PBEsol at r²SCAN's lattice run on 4H-SiC, complex of a magnesium-on-silicon substitution and a titanium-on-silicon substitution, 4H polytype, charge 0, C1 symmetry (remark: the ground state's spin is unsure) finished: ⟨d(Mg–C)⟩ over 4 C neighbors of the defect Mg = 2.101 angstrom